First-principles data

α-cristobalite SiO2(101) with 4.9 single silanols per nm², reaction O-SiHCl(OH)* + H2O → O-SiH(OH)2* + HCl (co-reactant's ligand exchange; following O-H* + SiHCl3 → O-SiHCl2* + HCl and then O-SiHCl2* + H2O → O-SiHCl(OH)* + HCl; the grafted Si is bonded to one O of the surface), 1.63 nm² cell | HSE06-D3(BJ)//r2SCAN+rVV10 | calculated HOMO–LUMO gap of the thin slab before reaction (including surface states): 7.73 eV | ε_HOMO of the starting slab relative to the vacuum level: -9.09 eV | lowest unoccupied orbital energy of the unreacted slab on the vacuum scale: -1.36 eV | calculated gap between the highest occupied and lowest unoccupied levels of the reacted thin slab (surface states included, any gaseous product removed): 7.41 eV | position of the slab's highest filled level on the vacuum scale following the reaction and release of any volatile product: -8.89 eV | post-reaction slab LUMO (vs. vacuum, any volatile product removed): -1.48 eV